According to r²SCAN, a neutral C-site vacancy (site 1 of 2) in Nb2TiC3 (C2/m, No. 12) (36-atom cell) has a DOS near EF (about ±0.4 eV) of 0.298 states/eV per atom. At the PBEsol level, TiVO4 (C2221, No. 20) shows a DOS near EF (about ±0.4 eV) of 0.450 states/eV per atom, a DOS spin polarization near EF of 81.86 % and a maximum site-projected spin moment of 0.776 μ_B. At the HSE06 level, Hf4Co2Ni2SiGe7 (Cm) shows a DOS near EF (about ±0.4 eV) of 0.313 states/eV per atom and a ΔH_mix relative to Hf2CoNiSi4 (Pm) and Hf2CoNiGe4 (Pm) of 7.746 meV/atom. According to r2SCAN+SOC, YZr3Al8 (P3m1) has a DOS near EF (about ±0.4 eV) of 0.385 states/eV per atom. At the r²SCAN level, C substituting for N (site 2 of 2) in Zr4AuN3 (P63/mmc) (1 in 18) shows a DOS near EF (about ±0.4 eV) of 0.395 states/eV per atom. According to r2SCAN+rVV10, RhPt3Sb8 (R-3, No. 148) has a DOS near EF (about ±0.4 eV) of 0.360 states/eV per atom. According to PBEsol, an As dopant on a Ge site in FrAlGe (P4/nmm, No. 129) (1 in 8) has a DOS near EF (about ±0.4 eV) of 0.156 states/eV per atom. According to HSE06, a neutral C-site vacancy in Ti6CO2 (Pnnm, No. 58) (36-atom cell) has a DOS near EF (about ±0.4 eV) of 0.420 states/eV per atom. At the PBEsol level, a Zn dopant on an Ag site in Ag4Al (C2/m, No. 12) (1 in 24) shows a DOS near EF (about ±0.4 eV) of 0.273 states/eV per atom. At the PBEsol level, a neutral In interstitial in Ca2Au3InAl4 (P-4m2, No. 115) (30-atom cell) shows a DOS near EF (about ±0.4 eV) of 0.371 states/eV per atom. At the PBEsol level, a Mo dopant on a Sr site in tetragonal SrCuO2 (1 in 8) shows a DOS near EF (about ±0.4 eV) of 0.202 states/eV per atom and a DOS spin polarization near EF of 19.41 %. According to r2SCAN+rVV10, neutral antisite Ta on the Mo sublattice in TiMo2TaS8 (P-6m2, No. 187) (36-atom cell) has a DOS near EF (about ±0.4 eV) of 0.367 states/eV per atom.